Simulation summary

When potassium interstitial in amorphous Ta2O5 (+1 charge state, average over supercells) is calculated with r²SCAN (remark: a learned potential made the glass), the Bader charge of K at the transition state of migration is 0.83 e, the transition-state total magnetic moment for migration is 0 Bohr magnetons, the nearest-neighbour distance of K at the migration saddle point is 2.39 Å and the distortion energy of the amorphous matrix at the saddle point for migration is 1.79 eV. When C on O's site next to F on O's site in HfO2 in Pca21 (in its lowest form at each charge) is calculated with HSE06 (remark: not checked against measurements), the change in defect formation energy at -1.5% volumetric strain under hydrostatic deformation, charge state +1, Fermi level at the VBM is 144 meV, the change in defect formation energy at +1.5% volumetric strain under hydrostatic deformation, charge state +1, Fermi level at the VBM is -153 meV, the formation energy at -2% (001) biaxial strain relative to the unstrained crystal, charge state +1, Fermi level at the valence band maximum is 171 meV, the formation energy at +2% (001) biaxial strain relative to the unstrained crystal, charge state +1, Fermi level at the valence band maximum is -228 meV, the formation energy relative to the unstrained crystal at -1% strain under [100] uniaxial stress, charge +1, Fermi energy at the valence band edge is -25 meV and the formation energy relative to the unstrained crystal at +1% strain under [100] uniaxial stress, charge +1, Fermi energy at the valence band edge is 15 meV. We ran scalar-relativistic r2SCAN on an isolated system of one neutral chromium atom and one neutral rhenium atom (positive sign corresponds to δ+ on Re, lowest electronic state obtained) and found that its μ at 0.7 Å separation is -1.52 D, its μ at 0.8 Å separation is -1.69 D, its μ at 0.9 Å separation is -1.67 D, its μ at 1 Å separation is -1.75 D, its μ at 1.1 Å separation is -1.77 D and its μ at 1.2 Å separation is -1.67 D. We ran r2SCAN+rVV10//rev-vdW-DF2 on SiH2F2 adsorbed on RhSi(011) (MnP type, b < a < c setting) with Si termination (remark: the same calculation in rev-vdW-DF2 missed its lab check; some starts fell apart, so it may be short-lived) and found that its adsorption energy E_ads (negative = bound) is -0.67 eV and its formation energy referenced to gas-phase HF, SiH4 and H2 is -3.28 eV. We ran LAK on r2SCAN geometries on an O atom (bonded to 3 In; 3.76 Å from the defect) at an O vacancy holding one H (charge -1; as H on metal; the missing O was bonded to 3 In and 1 Zn; nearest metals Ga at 1.7 Å, In at 1.7 Å, In at 2.5 Å, In at 2.9 Å and Zn at 3.2 Å) in amorphous oxide with a metal composition of In:Ga:Zn = 4:1:1 (remark: such values missed their lab check; a learned potential made the glass; metals trap two of the electrons, and in HSE06 such forms are almost never as stable as charge +1) and found that its C_Q(¹⁷O) is 5.46 MHz. When MoO2Cl2 on O-terminated TiN(111), with 1 ML O in the next-layer N sites and 1/3 of the O atoms capped by H (non-dissociative adsorption, θ = 1.08 nm⁻²) is calculated with rev-vdW-DF2 (remark: not checked against measurements; an idealized termination), the adsorption energy (negative if bound) is -0.99 eV. We ran r2SCAN+rVV10 on a freestanding anatase (I41/amd) TiO2 (112) slab with 10 cation layers (clean surface) (remark: not checked against measurements) and found that its average bond length in cation layer 1 from the surface (averaged over both surfaces) is 1.855 Å, its average bond length in cation layer 2 from the surface (averaged over both surfaces) is 1.938 Å, its average bond length in cation layer 3 from the surface (averaged over both surfaces) is 1.944 Å, its average bond length in cation layer 4 from the surface (averaged over both surfaces) is 1.944 Å and its average bond length in cation layer 5 from the surface (averaged over both surfaces) is 1.945 Å. When one NH3 molecule in a-SiO2 with OH:Si = 1:6 (Si36O75H6 cell) (bottleneck of one cell, ring = 10 Si + 10 O, d(bottleneck center–nearest atom) = 2.37 Å in the unperturbed host, guest–host d_min = 1.88 Å for H···O) is calculated with r2SCAN on r2SCAN+rVV10 geometries (remark: not checked against measurements; the glass is a bond-switching model; a lower path may be missing), the percolation barrier for permeation through the glass, measured from the free gas is 0.43 eV and the overall diffusion barrier along the optimal minimum-energy path (MEP) through the glass, referenced to the lowest-energy site is 0.94 eV.